- trigonal NbSi₇C₈ in P3m1: SevenNet-l3i5 (machine-learned potential) lowest zone-center optical phonon frequency (negative if imaginary) 64.06 1/cm
- Ti3NbSe8 in Pm-3m, at 4.5 GPa: PBE calculated Eg 0.0 eV